Calculated properties

crystal  space group  case  method  theoretical band gap [eV]
Zn2Hg2Se3Te  Pm  -2.4% uniaxial strain along [100]  PBE+D3(BJ)  0.00